{"formula": "LiInSeTe", "sg": "P3m1", "xc": "PBE", "shear modulus (Hill average) [GPa]": 12.85, "Young's modulus (Hill average) [GPa]": 34.28, "elastic constant C11 [GPa]": 68.23, "elastic constant C12 [GPa]": 33.17, "elastic constant C13 [GPa]": 15.67}
{"formula": "PdNi", "sg": "Pmmn", "case": "↑↓↑↓ spin stacking of (110) planes", "xc": "r2SCAN", "remark": "doubtful: it includes the strain energy of another functional's geometry", "energy relative to the ferromagnetic start [meV per Ni atom]": 90.92}
{"formula": "lanthanum titanium trioxide (LaTiO3)", "sg": "P3m1", "case": "lattice fixed to that of LaLuO3", "xc": "PBEsol", "magnetic moment [μB/atom]": 0.20, "measured": "unstrained LaTiO3 (phase not stated): saturation moment per atom 0.0014 μB (polycrystal, 4.2 K, weak ferromagnet, approximate value)"}
{"formula": "orthorhombic nickel germanide", "xc": "rev-vdW-DF2", "density of states within about 0.2 eV of the Fermi level [states/eV per atom]": 0.324}